Simulation summary

wurtzite aluminum nitride, C(N)–Y(Al) complex, charge 0, spin 1/2, about C3v symmetry, nucleus: N with 4 Al at 1.92 to 1.95 Å and 1 Y at 2.98 Å, 5.2 Å from the atom with the most spin by HSE06 → a_iso(¹⁴N) 0.79 MHz, dipolar hyperfine coupling T of ¹⁴N (A∥ = A_iso + 2T) 0.35 MHz, ¹⁴N quadrupole coupling constant e²qQ/h 0.39 MHz, η_EFG 0.00, Voronoi spin population of the atom 0.006 electrons, p contribution to the site's PAW-sphere spin magnetisation 0.004 electrons